rVV10 run on BaSrTl4O4 (space group P2/m) (remark: without LO-TO splitting) finished: top optical phonon = 388 cm⁻¹
SevenNet-0 (machine-learned potential) run on Pt4Zn3Al (space group I4/mmm) (remark: without LO-TO splitting) finished: top optical phonon = 288 cm⁻¹
DFT (PBEsol) run on Pt8Rh (space group I4/mmm, No. 139) (remark: without LO-TO splitting) finished: top optical phonon = 188 cm⁻¹
MACE-MPA-0 (machine-learned potential) run on Sn8Si7C (space group R3m, No. 160) (remark: without LO-TO splitting) finished: top optical phonon = 422 cm⁻¹